Within optB86b-vdW on r²SCAN geometries, Os diffusing interstitially in hexagonal hafnium diboride (P6/mmm) (remark: not checked against measurements; may not be converged with the cell's size) is found to have a solution energy at the highest saddle point, relative to bulk Os of 13.62 eV.
Within RPBE on r²SCAN geometries, Ir diffusing interstitially in cubic tungsten (Pm-3n) (remark: not checked against measurements) is found to have a solution energy at the highest saddle point, relative to bulk Ir of 7.02 eV.
Within RPBE on r²SCAN geometries, Mn diffusing interstitially in tetragonal molybdenum disilicide (I4/mmm) (remark: not checked against measurements; may not be converged with the cell's size; a lower path may be missing) is found to have a solution energy at the highest saddle point, relative to bulk Mn of 6.28 eV.
Within PBEsol on r²SCAN geometries, In migration by the interstitial mechanism in ZrB2 (P6/mmm) (remark: not checked against measurements; may not be converged with the cell's size; a lower path may be missing) is found to have a solution energy at the highest saddle point, relative to bulk In of 15.65 eV.